ωB97M(2) with measured sublimation enthalpies gives the reaction 1/3 [MoF5]3(g) + 5 HCOOH(g) → Mo(s) + 5 CO2(g) + 5/2 H2(g) + 5 HF(g) (remark: the same calculation in ωB97M-V missed its lab check) an enthalpy change of the reaction at 298 K of -0.29 eV. ωB97M(2) with measured sublimation enthalpies and rev-vdW-DF2's formation energy of the solid gives the reaction 2 Ni(Me-amd)2(g) + SiH2Cl2(g) → Ni2Si(s) + 3 HMe-amd(g) + CH3NCCH2(g) + HCN(g) + 2 HCl(g) (HMe-amd: N,N'-dimethylacetamidine, Me-amd: N,N'-dimethylacetamidinate) (remark: the same calculation in ωB97M-V missed its lab check) an enthalpy change of the reaction at 298 K of 1.84 eV. ωB97M-V with measured sublimation enthalpies gives the reaction Rh(EtCp)(cod)(g) + 15/2 N2H4(g) → Rh(s) + 15 HCN(g) + 18 H2(g) (cod: 1,5-cyclooctadiene) (remark: this method missed its lab check) an enthalpy change of the reaction at 298 K of 13.30 eV. ωB97M(2) with measured sublimation enthalpies and rev-vdW-DF2's formation energy of the solid gives the reaction Ni(acac)2(g) + 2/3 Si3H8(g) → NiSi2(s) + 3 C2H2(g) + 4 CO(g) + 20/3 H2(g) (acac: acetylacetonate) (remark: the same calculation in ωB97M-V missed its lab check) an enthalpy change of the reaction at 298 K of 9.27 eV. ωB97M-V with measured sublimation enthalpies and rev-vdW-DF2's formation energy of the solid predicts that the reaction Co(acac)3(g) + Al(C2H5)3(g) → CoAl(s) + 15/2 C2H4(g) + 6 CO(g) + 3 H2(g) (acac: acetylacetonate) (remark: this method missed its lab check) has an enthalpy change of the reaction at 298 K of 8.99 eV. CCSD(T) with measured sublimation enthalpies and rev-vdW-DF2's formation energy of the solid predicts that the reaction 5 Al(N(CH3)2)3(g) + Ti(N(CH3)2)2Cl2(g) → Al3Ti(s) + 2 AlCl(g) + 17 CH3NCH2(g) + 17/2 H2(g) has an enthalpy change of the reaction at 298 K of 25.36 eV. ωB97M(2) with measured sublimation enthalpies and rev-vdW-DF2's formation energy of the solid predicts that the reaction Ti(CH3)Cl3(g) + Al(CH3)3(g) → TiAl(s) + 1/2 C2H6(g) + 3 CH3Cl(g) (remark: the same calculation in ωB97M-V missed its lab check) has an enthalpy change of the reaction at 298 K of 2.89 eV. ωB97M-V with measured sublimation enthalpies predicts that the reaction Ru(cymene)(chd)(g) + 8 N2H4(g) → Ru(s) + 16 HCN(g) + 19 H2(g) (chd: 1,3-cyclohexadiene, cymene: p-cymene) (remark: this method missed its lab check) has an enthalpy change of the reaction at 298 K of 14.46 eV. ωB97M-V with measured sublimation enthalpies and rev-vdW-DF2's formation energy of the solid predicts that the reaction Ni(dmap)2(g) + 1/2 Si2H6(g) → NiSi(s) + 2 CH3N(CH3)CH2C(CH3)O(g) + 5/2 H2(g) (dmap: 1-dimethylamino-2-propoxide) (remark: this method missed its lab check) has an enthalpy change of the reaction at 298 K of -0.60 eV. ωB97M-V with measured sublimation enthalpies and rev-vdW-DF2's formation energy of the solid predicts that the reaction NbCl5(g) + 13/2 SiH2I2(g) → NbSi2(s) + 5/4 SiCl4(g) + 13/4 SiI4(g) + 13/2 H2(g) (remark: this method missed its lab check) has an enthalpy change of the reaction at 298 K of -3.61 eV. ωB97M-V with measured sublimation enthalpies predicts that the reaction Ir(acac)(CO)2(g) + 3 O3(g) → Ir(s) + 7 CO(g) + 7/2 H2(g) + 3 O2(g) (acac: acetylacetonate) (remark: this method missed its lab check) has an enthalpy change of the reaction at 298 K of -6.62 eV. CCSD(T) with measured sublimation enthalpies and rev-vdW-DF2's formation energy of the solid gives the reaction MoCl5(g) + 13/12 Si3H8(g) → MoSi2(s) + 5/4 SiCl4(g) + 13/3 H2(g) an enthalpy change of the reaction at 298 K of -7.20 eV.